{"compound": "SnGeSi4", "space_group": "I-4m2", "system": "+2.4% shear strain between [110] and [001]", "method": "GGA-PBEsol", "remark": "doubtful: the differences between the cells may be largely numerical noise or rounding", "mean lattice thermal conductivity at 300 K [W/(m K)]": 31.91, "lattice thermal conductivity across the c axis at 300 K [W/(m K)]": 36.64, "lattice thermal conductivity along the c axis at 300 K [W/(m K)]": 22.45, "mean lattice thermal conductivity at 300 K with a single isotope of each element [W/(m K)]": 35.64}
{"compound": "TiZrSnS6", "space_group": "Cm, No. 8", "system": "(001)-plane biaxial strain: +1.6%, cell clamped out of plane", "method": "MACE-MPA-0+D3(BJ) (machine-learned potential)", "remark": "without LO-TO splitting", "highest zone-center phonon frequency [cm-1]": 329}
{"compound": "Na2MnSnS4", "space_group": "I-4, No. 82", "system": "(001) in-plane biaxial strain of +2%", "method": "SCAN+rVV10", "net magnetic moment [μB/atom]": 0.00}
{"compound": "PtSeTe", "space_group": "P-3m1", "system": "-0.75% uniaxial strain along [1-100]", "method": "r2SCAN+D3(BJ)", "lattice constant a [Å]": 3.883, "lattice constant c [Å]": 10.27, "density [g/cm³]": 9.899, "mean distance to the nearest neighbour [Å]": 2.606, "shortest distance from Te to its first shell of neighbours [Å]": 2.661, "longest distance from Te to its first shell of neighbours [Å]": 2.665}
{"compound": "B11 TiAu", "space_group": "P4/nmm, No. 129", "method": "PET-OMat-S (machine-learned potential)", "remark": "without LO-TO splitting", "highest zone-center phonon frequency [cm-1]": 277}
{"compound": "HfRhNiCu", "space_group": "Pmmm", "method": "r²SCAN", "volume [Å³/atom]": 13.8}
{"compound": "MgYInCu", "space_group": "F-43m", "system": "on the lattice of MgYAgCu", "method": "LAK", "density of states within about 0.2 eV of the Fermi level [states/eV per atom]": 0.310, "mean Fermi velocity [10⁵ m/s]": 8.388}
{"compound": "Hf2TiSSe5", "space_group": "Cm, No. 8", "system": "at p = 6 GPa", "method": "HSE06+D3(BJ)", "density of states within about 0.2 eV of the Fermi level [states/eV per atom]": 0.063}
{"compound": "InAg", "space_group": "P6_3/mmc, No. 194", "method": "r2SCAN-L", "formation energy [eV/atom]": 0.02}
{"compound": "CaTi2Ir3", "space_group": "P4/mmm, No. 123", "method": "r²SCAN", "volume [Å³/atom]": 16.5}
{"compound": "Cs3KH3Br", "space_group": "Pmmm, No. 47", "method": "PET-MAD-S 1.6 (machine-learned potential)", "elastic Debye temperature [K]": 136.0}
{"compound": "Rh5Ru", "space_group": "P4/mmm, No. 123", "method": "GGA-PBEsol", "lowest optical phonon at the zone centre (negative if imaginary) [cm⁻¹]": 103.2, "resistivity from phonons at 300 K (in the basal plane) [μΩ cm]": 6.360, "resistivity from phonons at 300 K (along c) [μΩ cm]": 8.827, "electron-phonon coupling constant λ": 0.421, "electrons' mean free path at 300 K [nm]": 6.426}
{"compound": "ZrS", "space_group": "I4_1md, No. 109", "method": "BLYP", "remark": "doubtful: so small a gap may close between the k-points", "calculated band gap [eV]": 0.08, "expt.": "ZrS (NaCl type, Fm-3m): band gap = 0 eV (a metal, no gap)"}
{"compound": "Pd9AgAu2", "space_group": "P-3m1", "method": "WC", "calculated band gap [eV]": 0.00}
{"compound": "Cu2SnS3", "space_group": "Imm2, No. 44", "system": "(001) in-plane biaxial strain of +2%", "method": "HISS", "remark": "doubtful", "calculated smallest direct gap [eV]": 1.095}
{"compound": "PbGe5", "space_group": "P6_3mc, No. 186", "method": "GGA-PBEsol", "volume [Å³/atom]": 25.5}
{"compound": "MgCdSi2As4", "space_group": "I-4", "method": "DFT-LDA", "hole mass (harmonic mean over directions) [m_e]": 0.205, "shear modulus (Hill average) [GPa]": 31.65, "Young's modulus (Hill average) [GPa]": 82.46, "highest zone-centre vibration of the computed cell [cm⁻¹]": 392.6, "energy of mixing from MgSiAs2 and CdSiAs2 in the I-42d structure [meV/atom]": -1.376, "Poisson's ratio (Hill average)": 0.303}
{"compound": "CaB2C2", "space_group": "I4/mcm", "method": "HSE", "calculated smallest direct gap [eV]": 1.681}
{"compound": "CaInO2Cl", "space_group": "C2/m, No. 12", "method": "MACE-MPA-0 (machine-learned potential)", "lowest optical phonon at the zone centre (negative if imaginary) [cm⁻¹]": 80.54}
{"compound": "Ga5AlSb4As2", "space_group": "P3m1", "method": "HSE12+SOC", "density of states within about 0.4 eV of the Fermi level [states/eV per atom]": 0.019}
{"compound": "HfCdGa2", "space_group": "C2/m, No. 12", "method": "r2SCAN+D3(BJ)-ATM", "volume [Å³/atom]": 17.7}
{"compound": "V3Ru", "space_group": "Immm, No. 71", "method": "r²SCAN", "remark": "without LO-TO splitting", "highest zone-center phonon frequency [cm-1]": 318}
{"compound": "ordered V2BSn0.5Ge0.5", "space_group": "P-6m2, No. 187", "method": "GGA-PBEsol", "remark": "without LO-TO splitting", "highest zone-center phonon frequency [cm-1]": 680}
{"compound": "beta-MoB", "space_group": "Cmcm", "system": "+0.8% biaxial strain in the (001) plane", "method": "HLE17", "calculated band gap [eV]": 0.00, "expt.": "unstrained MoB (β, Cmcm): band gap = 0 eV (metallic, no gap)"}
{"compound": "rutile TiO2", "space_group": "P4_2/mnm, No. 136", "method": "HSE", "remark": "without LO-TO splitting", "highest zone-center phonon frequency [cm-1]": 829, "expt.": "highest zone-centre phonon = 826 cm⁻¹ (rutile, Raman-active B2g mode)"}
{"compound": "Ca4MgTe5", "space_group": "R-3m, No. 166", "method": "GGA-PBEsol", "mean electron effective mass [m_e]": 0.37}
{"compound": "CdBe4S4Se", "space_group": "R3m, No. 160", "method": "r²SCAN", "density [g/cm³]": 3.512, "mean distance to the nearest neighbour [Å]": 2.163, "lattice constant a [Å]": 3.576, "lattice constant c [Å]": 45.55, "mean distance from the Be site to its 4 nearest neighbours [Å]": 2.161}
{"compound": "RbSc2Cl7", "space_group": "Cmmm", "system": "-1.5% biaxial strain in the (001) plane", "method": "PET-OMat-S (machine-learned potential)", "volume [Å³/atom]": 26.4}
{"compound": "CoAg7", "space_group": "Fmmm", "method": "r²SCAN", "net magnetic moment [μB/atom]": 0.00}
{"compound": "CaSnF6", "space_group": "P312, No. 149", "method": "HSE", "calculated band gap [eV]": 8.02}
{"compound": "Mg3BN3", "space_group": "P4/mmm, No. 123", "system": "(001) in-plane biaxial strain of -1%", "method": "GGA-PBEsol", "energy relative to the unstrained cell [meV/atom]": 1.985, "mean in-plane stress, positive in tension [GPa]": -2.946}
{"compound": "CsAgSnCl6", "space_group": "P312, No. 149", "system": "+6.75% shear deformation between [11-20] and [1-100]", "method": "DFT-LDA", "energy relative to the unstrained cell [meV/atom]": 1.535, "shear stress [GPa]": 0.241}